Computed values

[DD-PBE0 on HSE06 geometries] ordered Hf0.5Zr0.5O2 in #7, S-on-O substitution (S_{O}), polar orthorhombic phase, Hf and Zr in alternate (001) planes, charge +1, spin 1/2, on the O site with 2 Hf and 1 Zr at a mean 2.11 Å, about C1 symmetry, nucleus: Zr with 6 O at 2.03 to 2.35 Å and 1 S at 2.50 Å, 2.5 Å from the atom with the most spin (remark: this charge is never the stable one; the isotropic part lacks core polarization): axial ⁹¹Zr hyperfine coupling b (A∥ = a + 2b) = 0.21 MHz
[r2SCAN on HSE06 geometries] m-HfO2, C-on-O substitution complexed with a Lu-on-Hf substitution (C_{O}–Lu_{Hf}), charge +2, spin 1/2, on the O site with 3 Hf at a mean 2.08 Å, about C1 symmetry, nucleus: Hf with 7 O at 2.08 to 2.20 Å, 2.91 Å from the atom with the most spin (remark: the isotropic part lacks core polarization): isotropic ¹⁷⁷Hf hyperfine coupling a = 19.8 MHz, axial ¹⁷⁷Hf hyperfine coupling b (A∥ = a + 2b) = 2.00 MHz
[DD-PBE0 on HSE06 geometries] β-Ga2O3, C-on-O substitution complexed with a Fe-on-Ga substitution (C_{O}–Fe_{Ga}), charge +1, spin 2, on the Ga site with 6 O at a mean 2.00 Å and the O site with 3 Ga at a mean 1.87 Å, about Cs symmetry, nucleus: Fe with 5 O at 1.93 to 2.10 Å and 1 C at 2.09 Å, part of the defect and with the most spin (remark: transition-metal guests' couplings missed their lab check; may be spin-contaminated; the orbital term is left out, and may be large): isotropic ⁵⁷Fe hyperfine coupling a = -28.5 MHz, axial ⁵⁷Fe hyperfine coupling b (A∥ = a + 2b) = -2.47 MHz
[harmonic transition-state theory on rev-vdW-DF2] reaction Ni(CH2CHCH2)(Cp)* → Ni(CH2CHCH)(Cp)* + H* on Ni/Si-terminated NiSi(111) precovered with 1.9 (Cp) per nm², A = 1.54 nm² (remark: this method missed its lab check on clean surfaces' barriers; may be too fast, as any rise to the separated fragments isn't counted): log10 of the forward rate constant in s⁻¹ (200 °C) = 5.3, log10 of the forward rate constant in s⁻¹ (300 °C) = 6.7, log10 of the forward rate constant in s⁻¹ (400 °C) = 7.6, log10 of the reaction probability per collision from the gas (300 °C, if the layer doesn't block it) = 0.0
[r2SCAN] NaCl in Fm-3m, in shear on (110) along [1-10], other stresses relaxed: strain normal to the plane (at 1.4% shear strain) = 0.1 %, strain normal to the plane (at 3.5% shear strain) = 0.3 %, strain normal to the plane (at 7% shear strain) = 0.9 %, strain normal to the plane (at 10.5% shear strain) = 1.8 %, strain normal to the plane (at 14% shear strain) = 3.3 %
[ωB97X-D3(BJ)] gaseous AsMe2(OSiMe3)⁺, doublet, cation of: dimethyl(trimethylsiloxy)arsine: Hirshfeld charge on the As atom = 0.59 e, Hirshfeld charge on each methyl ligand = 0.16 e, Hirshfeld charge on the trimethylsiloxo ligand = 0.10 e, Hirshfeld spin population on the As atom = 0.60, Hirshfeld spin population on each methyl ligand = 0.1, Hirshfeld spin population on the trimethylsiloxo ligand = 0.18
[BEEF-vdW on rev-vdW-DF2 geometries] bare (110)-oriented tungsten surface, ordered monolayer of the phosphonic acid C7H9O3P (R-PO(OH)2 → RPO3H* + ½ H2, R = benzyl), 4.04 molecules per square nanometre, with 2 in the computational cell (remark: this kind of calculation missed its lab check; such changes were mostly too negative): change in work function on coating = -2.36 eV
[HSE06] quartz (O2Si) in #154, Na-on-Si substitution (Na_{Si}) (remark: a charge may not be stable; the host's gap may be too narrow): transition level above valence band (+1/0) = 2.91 eV, transition level below conduction band (+1/0) = 4.91 eV, transition level above valence band (0/-1) = 2.94 eV, transition level below conduction band (0/-1) = 4.88 eV
[r2SCAN] Ga-Zn-O in the amorphous phase (Ga:Zn at. ratio 2:1), Ga atom (with a share of the trapped electrons; neighbours O at 1.88, 1.88 and 1.89 Å; nearest metal Ga at 2.39 Å; 1.35 Å from the defect) at an O vacancy (charge 0; the missing O was bonded to 3 Ga; nearest metals Ga at 1.4 Å, Ga at 1.9 Å, Ga at 2.7 Å, Zn at 3.2 Å and Ga at 3.5 Å) (remark: such values missed their lab check; a learned potential made the glass): quadrupole coupling C_Q of ⁷¹Ga = -19.3 MHz, field-gradient asymmetry η = 0.42
[r2SCAN ΔSCF on r2SCAN+rVV10 geometries] bare (111)-oriented copper surface, O atom (in H3OSi; bonded to H and Si) of reacted SiH3(OH) (split into H3OSi (on Cu) and H (on Cu)), 1.14 nm⁻² coverage (remark: its lab check passed, but had no case like this; other products may be lower): core-level O 1s binding energy (from the Fermi level, calibrated to one measured line) = 531.42 eV
[one-shot HSE06 on r2SCAN+rVV10 orbitals and geometries] free-standing (11-20) film of 8 cation layers cut from hexagonal (P-3m1) La2O3, indices for (a, b, c) = (3.9, 3.9, 6.1) Å, 2 H2O(ads) per 41 Å² on each side (remark: not checked against measurements; sensitive to the arrangement of H; the k-mesh can miss a band edge): ionisation energy (mean of both faces) = 5.58 eV, electron affinity (mean of both faces) = 0.80 eV, calculated band gap (counting any surface states) = 4.79 eV
[DD-PBE0 on HSE06 geometries] rutile (O2Ti), F-on-O substitution complexed with a F-on-O substitution (F_{O}–F_{O}), charge 0, spin 1, about C2 symmetry, nucleus: O with 3 Ti at 1.87 to 2.02 Å, 2.02 Å from the atom with the most spin, mean of 2 alike: isotropic ¹⁷O hyperfine coupling a = 2.71 MHz, axial ¹⁷O hyperfine coupling b (A∥ = a + 2b) = -1.17 MHz, net spin on the atom (in its Voronoi cell) = 0.012 electrons
[HISS] hydrogen interstitial (H_i) in low-density amorphous InGaZnO4, density 4.75 g/cc, realization no. 7 of the 168-atom cell, electron chemical potential at the CBM, atomic reference ½H2 (remark: a learned potential made the glass; the activation energy is too high, to judge by measurements): lowest formation energy plus long-range migration barrier (charge +1) = 0.74 eV
[HISS] a regular Al-O bond near the interface of amorphous Al2O3 on amorphous Si3N4, 1.1 Å into the amorphous Al2O3 from interface 1, total charge 0, reaction: Al-O + H2 → Al-H + H-O (remark: one path at one site in one model; not checked against measurements): forward barrier = 1.53 eV, reverse barrier = 0.57 eV, reaction energy (final less initial state) = 0.96 eV
[ωB97X-D3(BJ)] gaseous MgCp2(OH2), name: aquabis(cyclopentadienyl)magnesium: shortest Mg-C distance (center to ligand) = 2.365 Å, longest Mg-C distance (center to ligand) = 2.468 Å, Mg-O distance = 2.140 Å, Cp-Mg-Cp angle = 149 degrees, smallest Cp-Mg-O angle = 105 degrees, largest Cp-Mg-O angle = 106 degrees
[PBEsol] polar orthorhombic (Pca21) HfO2 with Sr on 6.25% of the cation sites and Ta on 12.5% of the cation sites, stress-free, one quasi-random Hf26Ta4Sr2O64 cell (remark: not checked against measurements): lattice constant a = 5.243 Å, lattice constant b = 5.032 Å, lattice constant c = 5.086 Å